Compound	Space group	Functional	Result
lanthanum chromium carbide (La₂Cr₂C₃)	C2/m	PBEsol	net spin moment 0.00 μB/atom
HgZnTe2	Pmc21	PBE	mass per unit volume 6.57 g/cm³; energy above the convex hull of competing phases 16 meV/atom; cohesive energy of the solid 1.83 eV/atom; D(E_F) 0.002 per eV per atom